Simulation summary

1. SrZnSnSe$_4$ [Ama2, no. 40]: r2SCAN+rVV10 rigidity modulus 19.9 GPa, elastic modulus 50.5 GPa, Poisson's ratio σ 0.27, volumetric mass density 4.99 g/cm^3, modulus of hydrostatic compression 36.2 GPa, A^U 0.41; vs expt.: SrZnSnSe4 (orthorhombic): density = 5.009 g/cm³ (X-ray density)
2. Ti$_3$CSe$_3$ [P2$_1$/m, no. 11]: r2SCAN rigidity modulus 53.1 GPa, elastic modulus 125 GPa, Poisson's ratio σ 0.18, volumetric mass density 5.44 g/cm^3, modulus of hydrostatic compression 61.1 GPa, A^U 0.39